First-principles data

Compound; Case; Method; Remark; Result
2×1 reconstruction of the clean Si(001) surface; reaction Si2H6(g) → Si2H5* + H* (dissociative adsorption) at neighbouring atoms of two dimers in one row (bare Si and bare Si), slab model with a 2.36 nm² lateral cell; RPBE//r2SCAN+rVV10; not checked against measurements; "adsorption energy before reaction (negative if bound) 0.13 eV; reaction energy (from the separated reactants to the product) -1.39 eV"
α-cristobalite SiO2(101) with 4.9 single silanols per nm²; "reaction O-SiH2(NEt2)* + O → O-SiH(NEt2)* + OH (hydrogen abstraction by a radical; following O-H* + SiH2(NEt2)2 → O-SiH2(NEt2)* + HNEt2; the grafted Si is bonded to one O of the surface), 1.63 nm² cell"; RPBE//r2SCAN+rVV10; not checked against measurements; "adsorption energy before reaction (negative if bound) 0.10 eV; reaction energy (from the separated reactants to the separated products) -0.66 eV"